Calculated properties

At the PBE0-D3(BJ)//ωB97X-D3(BJ) level, the gas-phase dissociative ionization e⁻ + MoO2(NMe2) → MoO(NMe2)⁺ + O + 2 e⁻ (remark: not checked against measurements) shows a reaction threshold energy from thermochemistry at 0 K of 13.62 eV.
According to CCSD(T)//ωB97X-D3(BJ), the gas-phase dissociative ionization e⁻ + SiHEt → SiH + C2H5⁺ + 2 e⁻ (remark: not checked against measurements) has a reaction threshold energy from thermochemistry at 0 K of 11.00 eV.
According to B2GP-PLYP-D3(BJ)//ωB97X-D3(BJ), GeCl3⁻ formation through loss of neutral SiH3O in DEA to gaseous GeCl3(OSiH3) (remark: not checked against measurements) has a reaction threshold energy from thermochemistry at 0 K of 0.64 eV.
According to B2GP-PLYP-D3(BJ)//ωB97X-D3(BJ), the gas-phase dissociative electron attachment e⁻ + ZnMe(OSiMe3) → ZnMe⁻ + OSiMe3 (remark: not checked against measurements) has a reaction threshold energy from thermochemistry at 0 K of 3.93 eV.
According to r2SCAN-D4//ωB97X-D3(BJ), electron attachment to an isolated TeCl(SH) molecule with dissociation into neutral TeCl and the SH⁻ anion (remark: not checked against measurements) has a reaction threshold energy from thermochemistry at 0 K of 0.02 eV.
According to B2GP-PLYP-D3(BJ)//ωB97X-D3(BJ), the gas-phase dissociative electron attachment e⁻ + TiMeF → TiMe⁻ + F (remark: not checked against measurements) has a reaction threshold energy from thermochemistry at 0 K of 5.72 eV.
At the ωB97M-V//ωB97X-D3(BJ) level, the gas-phase dissociative ionization e⁻ + ZrCl3(Me-amd) → ZrCl2(Me-amd) + Cl⁺ + 2 e⁻ (Me-amd: N,N'-dimethylacetamidinato) (remark: not checked against measurements) shows a reaction threshold energy from thermochemistry at 0 K of 17.72 eV.
At the ωB97M-V//ωB97X-D3(BJ) level, dissociative electron ionisation of an isolated PO(OH) molecule giving neutral P(OH), O⁺ and 2 outgoing electrons (remark: not checked against measurements; unsure, as CCSD(T) disagrees) shows a reaction threshold energy from thermochemistry at 0 K of 21.00 eV.
At the PBE0-D3(BJ)//ωB97X-D3(BJ) level, the gas-phase dissociative ionization e⁻ + SnMe3(CF3) → SnMe2(CF3)⁺ + CH3 + 2 e⁻ (remark: not checked against measurements) shows a reaction threshold energy from thermochemistry at 0 K of 10.01 eV.
According to ωB97M-V//ωB97X-D3(BJ), the gas-phase dissociative electron attachment e⁻ + AlBr3(OMe2) → AlBr3⁻ + Me2O (remark: not checked against measurements) has a reaction threshold energy from thermochemistry at 0 K of -0.08 eV.
According to PBE0-D3(BJ)//ωB97X-D3(BJ), dissociative electron ionisation of an isolated Mo(SiH3)F5 molecule into MoF5⁺, neutral SiH3 and 2 outgoing electrons (remark: not checked against measurements) has a reaction threshold energy from thermochemistry at 0 K of 10.96 eV.
According to CCSD(T)//ωB97X-D3(BJ), the gas-phase ion-pair formation e⁻ + Et2S2 → CH3CH2SSCH2⁺ (rearranged) + CH3⁻ + e⁻ (parent molecule: diethyl disulfide) (remark: not checked against measurements) has a reaction threshold energy from thermochemistry at 0 K of 10.19 eV.